Au2Si [#36] | sX-LDA (remark: doubtful: it includes the strain energy of another functional's geometry) | ΔE relative to Fm-3m: -28.32 meV/atom
Rb2O [P63/mmc] | DFT (r2SCAN) (remark: doubtful: it includes the strain energy of another functional's geometry) | ΔE relative to Fm-3m: 50.28 meV/atom